Co5Al4Ge2 (0001) in P-3m1, No. 164, slab: large by BEEF-vdW, on RPBE's structures => adsorption energy of COOH by BEEF-vdW -0.12 eV, adsorption energy of HCOO by BEEF-vdW -0.53 eV, adsorption energy of COOH less that of HCOO by BEEF-vdW 0.41 eV
Fe4Si in R-3m, (01-15) surface, slab: large by BEEF-vdW, on RPBE's structures => adsorption energy of COOH by BEEF-vdW -1.22 eV, adsorption energy of HCOO by BEEF-vdW -1.69 eV, adsorption energy of COOH less that of HCOO by BEEF-vdW 0.47 eV
Ag3CdGa2Te6 (100) in Pm, No. 6, slab: large by BEEF-vdW, on RPBE's structures (remark: relaxed again to a volume 11% larger than its try's) => adsorption energy of COOH by BEEF-vdW -0.42 eV, adsorption energy of HCOO by BEEF-vdW -0.38 eV, adsorption energy of COOH less that of HCOO by BEEF-vdW -0.04 eV